Calculated properties

tetragonal Ba$_{3}$LaN$_{4}$ (#139) by DFT (r2SCAN) → mean atomic volume 21.4 A^3/atom
rhombohedral NaLaTe$_{2}$ (#166) by PET-OMat-S+D3(BJ) (machine-learned potential) → bulk modulus B$_{0}$ 32 GPa
MgTiCuIn (P4mm) by SG4 → mean atomic volume 17.3 A^3/atom
tetragonal HfMo$_{5}$Ge$_{2}$ (#115) by MACE-MPA-0 (machine-learned potential) → second-order elastic constant C$_{44}$ 78.70 GPa, Poisson's ratio from the Hill-averaged bulk and shear moduli 0.326, polycrystalline longitudinal sound velocity 6.033 km/s, transverse elastic wave velocity in the polycrystal 3.065 km/s, Debye temperature Θ$_{D}$ from the average sound velocity 406.8 K
tetragonal Zn$_{2}$SnSiN$_{4}$ (#82) by DFT (LDA) → Debye temperature Θ$_{D}$ from the average sound velocity 588.1 K
orthorhombic LaLuS$_{3}$ (#63) by DFT (r2SCAN) (remark: without LO-TO splitting) → highest Γ-point phonon frequency 352 cm⁻¹
cubic Au$_{7}$Sn (#225) by hybrid DFT (HSE06) → theoretical energy band gap 0.00 eV
WTiMo2Te8 (Pmm2) by rVV10 (remark: without LO-TO splitting) → highest Γ-point phonon frequency 265 cm⁻¹
orthorhombic Mn$_{2}$Fe$_{2}$HfZrSi$_{4}$ (#21) by AM05 → density of states within about 0.2 eV of the Fermi energy 0.732 states/eV per atom, degree of spin polarisation around E$_{F}$ -31.46 %, maximum site-projected spin moment 2.266 μB
cubic ZnCo$_{2}$Ga (#225) by PET-OMat-S (machine-learned potential) (remark: without LO-TO splitting) → highest Γ-point phonon frequency 248 cm⁻¹
monoclinic Tl$_{4}$H$_{2}$SeSBr$_{2}$ (#6) by AM05 (remark: doubtful: it includes the strain energy of another functional's geometry) → ΔH$_{mix}$ relative to Tl$_{2}$HSBr (P21/m) and Tl$_{2}$HSeBr (P21/m) 0.879 meV atom⁻¹
orthorhombic Y$_{4}$AsBiSb$_{2}$ (#65), under biaxial strain of -3.6% in the (001) plane by optB88-vdW → density of states within about 0.2 eV of the Fermi energy 0.155 states/eV per atom, strain energy 32.27 meV atom⁻¹, direction-averaged in-plane stress σ$_{ip}$ (positive for tension) -5.184 GPa
tetragonal Nb$_{2}$Pd (#140), -2.4% (001) biaxial strain, out-of-plane dimension fixed by DFT (PBEsol) → density of states within about 0.2 eV of the Fermi energy 1.095 states/eV per atom, strain energy 30.26 meV atom⁻¹, direction-averaged in-plane stress σ$_{ip}$ (positive for tension) -12.62 GPa
trigonal SnHfS$_{2}$Se$_{2}$ (#156) by vdW-DF-cx (remark: doubtful: it includes the strain energy of another functional's geometry) → ΔH$_{f}$ -1.03 eV atom⁻¹
MgAl2Se4 (Fd-3m) by PET-OMAD-S (machine-learned potential) → ΔH$_{f}$ -0.95 eV atom⁻¹
BaSrPb (F-43m) by PET-OMAD-S (machine-learned potential) → polycrystalline longitudinal sound velocity 2.381 km/s, transverse elastic wave velocity in the polycrystal 1.234 km/s, Debye temperature Θ$_{D}$ from the average sound velocity 114.8 K